Computed values

MgZn5STe3Se2 in Pm, no. 6 by HSE06 -> excess enthalpy over a mechanical mixture of Pm MgZn5SSe5 and Pm MgZn5STe5 19.67 meV atom⁻¹